Simulation summary

1. monoclinic zirconium dioxide (P21/c), Ga_Zr, charge +2, spin 3/2, about C1 symmetry, nucleus: Zr with 7 O at 2.02 to 2.29 Å, 2.29 Å from the atom with the most spin: r2SCAN on HSE06 geometries (remark: a lower, rearranged state exists; the isotropic part is numerically unsure by about 3 MHz; the isotropic part lacks core polarization; in a test radical the isotropic part was over 25% off the all-electron value) isotropic ⁹¹Zr HFCC 5.72 MHz